Computed values

When Sn₃HfO₈ (space group Pmmm, #47) is calculated with r2SCAN+D3(BJ), the E_f is -2.4 eV atom⁻¹.
We ran optB88-vdW on Al5P2As3 (space group R3m) and found that its average volume per atom is 23 Å3/atom.
When GaAl2BP4 (space group R3m) is calculated with DFT-HSE06 (remark: doubtful: it includes the strain energy of another functional's geometry), the E_f is -0.4 eV atom⁻¹.
When Mg3ZnO2S2 (space group Pmm2) is calculated with SevenNet-0 (machine-learned potential), the average volume per atom is 14 Å3/atom.
When Ra4SbP3H4 (space group R3m) is calculated with DFT-HSE06, the computed Eg is 1.4 eV.
When L1₂-ordered AgPd₃ ((001) in-plane biaxial strain of -2.25%) is calculated with DFT-r2SCAN, the average volume per atom is 15 Å3/atom.
When AlBNAs (space group R3m, #160) (-3% biaxial strain parallel to (112̄0), zero out-of-plane strain) is calculated with PET-OMAD-S (machine-learned potential), the E_strain is 26.96 meV atom⁻¹ and the mean in-plane stress σ∥ (positive = tensile) is -12.59 GPa.
We ran AM05 on In3GaAl2N6 (space group P3m1) and found that its average volume per atom is 13 Å3/atom.
When Ga₅In₂As₇ (space group I4̄m2, #119) is calculated with DFT-HSE06, the computed Eg is 0.9 eV.
We ran PET-OMat-S (machine-learned potential) on IrWNbO₉ (space group P3m1, #156) and found that its Hill-averaged shear modulus GH is 99.55 GPa, its modulus of elasticity (Hill average) is 255.6 GPa, its c11 is 324.3 GPa, its c12 is 104.2 GPa, its c13 is 159.9 GPa and its c33 is 274.3 GPa.
When GaInAg₂O₄ (space group Pnnm, #58) is calculated with PET-MAD-S 1.6+D3(BJ) (machine-learned potential), the K0 is 136 GPa.
When AlOsO₄ (space group P2₁/c, #14) is calculated with HSE12s (remark: doubtful), the computed Eg is 1.1 eV.
When Hf₂CdCaO₆ (space group Imm2, #44) is calculated with DFT-r2SCAN, the conduction-band effective mass is 0.47 m₀.
When BeZnSe₂ (space group I4̄2d, #122) is calculated with r2SCAN+D3(BJ), the computed Eg is 3.1 eV.
When GaCo₂Nb₂Sb (space group I4̄2d, #122) is calculated with DFT-HSE06, the cell length a is 5.783 Å, the cell length c is 11.54 Å, the density is 8.521 g/cm³, the average nearest-neighbor distance is 2.469 Å and the mean nearest-neighbour (NN) distance of antimony for a coordination number of 4 is 2.506 Å.
We ran DFT-r2SCAN on AuSr₂Sb (space group Fm3̄m, #225) and found that its computed Eg is 0.8 eV.
We ran MACE-MPA-0 (machine-learned potential) on ScZr3Ge2 (space group P-4m2) and found that its E_f is -0.7 eV atom⁻¹.
We ran rVV10 on In₂AlCo₄Ge (space group Pmmm, #47) (remark: doubtful: it includes the strain energy of another functional's geometry) and found that its mixing energy relative to Co₄Al₃Ge and Co₄In₃Ge in the Pmmm structure is 88.14 meV atom⁻¹.
When CdRb₃H₅ (space group I4/mcm, #140) (lattice parameters set to Cs₃CdH₅ values) is calculated with DFT-r2SCAN (remark: without LO-TO splitting), the maximum zone-center phonon frequency (no LO-TO splitting) is 1351 1/cm.
When Nb₅VN₃ (space group Cm, #8) is calculated with DFT-HSE06, the computed Eg is 0.0 eV.
We ran PET-MAD-S 1.6 (machine-learned potential) on CaZrHf2O7 (space group C2) (-1% biaxial strain in the (001) plane) and found that its average volume per atom is 15 Å3/atom.
We ran DFT-HSE06 on MgLiRbSe₂ (space group I4̄m2, #119) and found that its density is 3.454 g/cm³, its average nearest-neighbor distance is 2.808 Å, its cell length a is 4.296 Å, its cell length c is 14.31 Å and its average nearest-neighbor distance at the 20-coordinate Rb site is 4.016 Å.
We ran DFT-PBEsol on ZnBeS₂ (space group I4̄2d, #122) and found that its lowest zone-center optical phonon frequency (negative if imaginary) is 112.3 1/cm, its orientationally averaged electronic relative permittivity εr,∞ is 5.768, its mean κ_lat (T = 300 K) is 21.23 W/mK, its κ_lat ⊥ c at 300 K is 21.25 W/mK, its lattice thermal conductivity in the c direction at 300 K is 21.20 W/mK and its direction-averaged lattice contribution to the thermal conductivity at 300 K with every element isotopically pure is 22.55 W/mK.
When Zr₂HfSiO₈ (space group I4̄2m, #121) is calculated with DFT-r2SCAN, the lowest zone-center optical phonon frequency (negative if imaginary) is 129.9 1/cm, the orientationally averaged electronic relative permittivity εr,∞ is 4.526, the static refractive index n(0) averaged over directions is 2.127 and the signed birefringence (nε − nω) is -0.076.